Simulation summary

PBEsol run on TiTa4N5 (P-6m2) finished: elastic modulus C33 = 836.7 GPa, elastic modulus C44 = 209.5 GPa, Voigt-Reuss-Hill Poisson ratio ν_VRH = 0.219, polycrystalline longitudinal sound velocity = 7.002 km s⁻¹, speed of sound (shear waves, polycrystal) = 4.199 km s⁻¹, θ_D from the mean sound velocity = 633.1 K